{"compound": "Zr2AlC MAX phase", "space_group": "P63/mmc", "method": "PBE", "D_calc [g/cm³]": 5.28, "decomposition energy (negative if stable) [meV per atom]": 16, "E_coh per atom [eV atom⁻¹]": 6.60, "N(E_F) [per eV per atom]": 0.31, "lab value": "density 5.3 g/cm³ (theoretical density from lattice parameters)"}
{"compound": "SrCaNF", "space_group": "R3m", "method": "r2SCAN+rVV10", "low-frequency dielectric constant": 18}
{"compound": "HoCuAgIn", "space_group": "F-43m", "method": "r2SCAN", "remark": "4f moments left out", "net magnetic moment μ [Bohr magnetons per atom]": 0.0}
{"compound": "CsBiSn2O6", "space_group": "P4/mmm", "method": "PBE", "net magnetic moment μ [Bohr magnetons per atom]": 0.0}